B2GP-PLYP-D3(BJ)//ωB97X-D3(BJ) predicts that gaseous S(OEt)2 (name: diethoxosulfur) (remark: not checked against measurements) has a vertical ionization energy of 8.40 eV, an AIE of 7.79 eV, an adiabatic electron affinity (EA_a) of 0.15 eV and a vertical detachment energy of the anion of 2.40 eV.

PBE0-D3(BJ)//ωB97X-D3(BJ) gives gaseous MgCp(NHtBu) (name: (tert-butylamido)(cyclopentadienyl)magnesium) (remark: not checked against measurements) a vertical ionization energy of 7.22 eV and an AIE of 7.00 eV.

PBE0-D3(BJ)//ωB97X-D3(BJ) predicts that gaseous W(PF3)4 (name: tetrakis(trifluorophosphine)tungsten) (remark: not checked against measurements) has a vertical ionization energy of 8.78 eV, an AIE of 8.21 eV, an EA_vert of 2.26 eV, an adiabatic electron affinity (EA_a) of 2.61 eV and a vertical detachment energy of the anion of 2.94 eV.

PBE0-D3(BJ)//ωB97X-D3(BJ) predicts that gaseous WCl5(thf) (name: pentachloro(tetrahydrofuran)tungsten) (remark: not checked against measurements) has a vertical ionization energy of 7.94 eV, an AIE of 7.79 eV, an EA_vert of 2.74 eV, an adiabatic electron affinity (EA_a) of 2.98 eV and a vertical detachment energy of the anion of 3.19 eV.

ωB97M-V//ωB97X-D3(BJ) predicts that gaseous ZrCl3(hmds) (name: (bis(trimethylsilyl)amido)trichlorozirconium) (remark: not checked against measurements) has a vertical ionization energy of 9.43 eV, an AIE of 8.78 eV, an EA_vert of 0.61 eV, an adiabatic electron affinity (EA_a) of 1.37 eV and a vertical detachment energy of the anion of 1.99 eV.

r2SCAN-D4//ωB97X-D3(BJ) predicts that gaseous PtHMe(cod) (name: (1,5-cyclooctadiene)hydrido(methyl)platinum) (remark: not checked against measurements) has a vertical ionization energy of 7.79 eV and an AIE of 7.63 eV.

PBE0-D3(BJ)//ωB97X-D3(BJ) predicts that gaseous PdMe2(PMe3) (name: dimethyl(trimethylphosphine)palladium) (remark: not checked against measurements) has a vertical ionization energy of 7.42 eV, an adiabatic IE with rearrangement upon ionization of 5.48 eV, an adiabatic electron affinity (EA_a) of 0.31 eV and a vertical detachment energy of the anion of 0.67 eV.

CCSD(T)//ωB97X-D3(BJ) gives gaseous InMe2(SiMe3) (name: dimethyl(trimethylsilyl)indium) (remark: not checked against measurements) a vertical ionization energy of 8.14 eV, an AIE of 7.30 eV, an adiabatic electron affinity (EA_a) of 0.52 eV and a vertical detachment energy of the anion of 1.15 eV.